Formula	Space group	Theory	Remark	Result
CsErS2	R-3m	r2SCAN50	-	magnetic moment per atom 0.75 μB per atom
CaTlSeBr	R3m	LDA	-	electron band mass 1.19 m_0
Rh3Cu6InSn2	C2/m	LDA	doubtful: it includes the strain energy of another functional's geometry	mixing energy relative to RhCu2In and RhCu2Sn in the P4/mmm structure -7.892 meV per atom
ScTi5	P-62m	r2SCAN+SOC	-	cell volume per atom 18.3 Å3/atom